DFT results

MACE-MPA-0 (machine-learned potential) predicts that L12 Pt3Zr in Pm-3m (under biaxial strain of +1.5% in the (001) plane) has a ΔE vs. the undeformed cell of 7.245 meV/atom and a mean in-plane stress (negative in compression) of 4.507 GPa.
DFT-r2SCAN gives Al3Ga2In2N7 in R3m a cell volume per atom of 12.1 Å3/atom.
DFT-PBEsol gives PScZr in P4/nmm a formation energy of -1.08 eV per atom.
PBEsol+SOC gives MoCl3 in R-3c (remark: not the ground state) a largest local magnetic moment (spin contribution) of 2.436 μB and a max. abs. orbital moment on a single atom of 0.053 μB.
MACE-MPA-0 (machine-learned potential) predicts that HgMn4S2Te3 in R3m (remark: not the ground state) has a G_VRH of 15.11 GPa, a modulus of elasticity (Hill average) of 39.86 GPa, a single-crystal elastic constant C11 of 57.55 GPa, a single-crystal elastic constant C12 of 27.26 GPa, a single-crystal elastic constant C13 of 22.05 GPa and a single-crystal elastic constant C33 of 72.78 GPa.
r2SCAN+rVV10 gives C2Nb2TaW in P3m1 a calculated electronic band gap of 0.00 eV.
DFT-HSE06 gives AsGa4P2Sb in P3m1 a formation energy of -0.36 eV per atom.
HISS predicts that Al2SSe3Sn2 in Fmm2 (-4.5% axial strain in the [010] direction) has an electronic density of states near the Fermi level (within about 0.2 eV) of 0.193 states/eV per atom, a ΔE vs. the undeformed cell of 5.822 meV/atom and a stress along the uniaxial loading direction (positive for tension) of -1.908 GPa.